Calculated properties

At the the study of a defect in DD-RSH-CAM (on r2SCAN's structures) level, the point defect V_S in LiCuMgSnS₄ in #7 shows a DD-RSH-CAM donor transition level below the conduction band minimum of 2.25 eV and a distance of the deepest anion-vacancy transition level from the closest band edge in DD-RSH-CAM of 0.83 eV. At the r2SCAN+rVV10 level, the (21-30) surface of Ca2Y2O5 in P63mc shows a surface energy per unit area of 1.5 J/m2. At the r2SCAN level, NaCa₄B₃N₆ in #166 shows a mean atomic volume of 14 A^3/atom. According to r2SCAN+rVV10, YIF₂ in #164 has a mean atomic volume of 21 A^3/atom. According to HSEsol, CaB2C2 in I4/mcm has a calculated direct band gap of 1.62 eV, a mass density of 2.75 g/cc and an energy relative to competing phases of -70 meV/atom. At the r2SCAN+rVV10 level, Hf₃SeS in #107 shows a mass density of 10.84 g/cc, an energy relative to competing phases of 82 meV/atom, an energy of cohesion of 6.36 eV/atom and a DOS at EF of 0.31 per eV per atom. At the PBEsol level, the (0001) CaNi₄B surface in #191 shows a surface energy per unit area of 1.8 J/m2. According to r2SCAN+rVV10, CsRbC₂O₄ in #14 has a mean atomic volume of 17 A^3/atom. At the r2SCAN level, NaYMnWO₆ in #2 shows a maximum on-site magnetic moment of 4.09 μB, a μ_0M_s of 0.00 T and an energetic preference for ferromagnetism over the lowest-lying alternative ordering of -22 meV per magnetic atom. At the HSE06 level, Ca4MgS5 in R-3m shows a calculated direct band gap of 4.25 eV, a mass density of 2.61 g/cc and an energy relative to competing phases of 20 meV/atom. At the PBEsol level, Y₄Pt₂BrCl in #123 shows a ΔEf of -1.1 eV/atom. At the a fit to the RPA's screening (on r2SCAN's bands) level, Bi₂CdS₄ in #227 shows a range-separation parameter of the model dielectric function of 1.20 Å⁻¹.